Simulation summary

When an O atom (bonded to 2 Ga and 1 Zn; 2.86 Å from the defect) at interstitial H (charge -1; as H on metal; nearest metals Ga at 1.5 Å, Ga at 2.6 Å, Ga at 2.8 Å, Ga at 3.1 Å and Zn at 3.1 Å) in amorphous gallium-zinc oxide (2:1 Ga:Zn) is calculated with HSE06 on r2SCAN geometries (remark: such values missed their lab check; a learned potential made the glass; usually not the lowest form at this charge; includes a lasting rearrangement of the glass), the quadrupole coupling C_Q of ¹⁷O is 4.91 MHz.
When an O atom (bonded to 2 Ga and 1 Zn; to 2 In and 1 Ga without the defect; 1.74 Å from the defect) at an O vacancy holding one H (charge +1; as H on metal; the missing O was bonded to 2 Ga and 1 Zn; nearest metals Ga at 1.7 Å, Ga at 1.7 Å, Zn at 2.6 Å, Ga at 3.5 Å and Zn at 3.5 Å) in amorphous oxide with a metal composition of In:Ga:Zn = 2:3:1 is calculated with LAK on r2SCAN geometries (remark: such values missed their lab check; a learned potential made the glass; includes a lasting rearrangement of the glass), the quadrupole coupling C_Q of ¹⁷O is 4.32 MHz.
We ran r2SCAN with semicore states on an O atom (bonded to 2 In, 1 Ga and 1 Zn at 1.83 to 2.28 Å) in amorphous oxide with a metal composition of In:Ga:Zn = 1:4:1 (pristine, quenched model 7) (remark: such values missed their lab check; a learned potential made the glass) and found that its quadrupole coupling C_Q of ¹⁷O is -3.29 MHz.
We ran LAK on r2SCAN geometries on an O atom (bonded to 2 In and 1 Ga; 3.07 Å from the defect) at an O vacancy (charge +2; the missing O was bonded to 4 In; nearest metals In at 2.3 Å, In at 2.4 Å, In at 2.5 Å, In at 2.8 Å and In at 3.0 Å) in amorphous indium-gallium oxide (2:1 In:Ga) (remark: such values missed their lab check; a learned potential made the glass) and found that its quadrupole coupling C_Q of ¹⁷O is 5.60 MHz.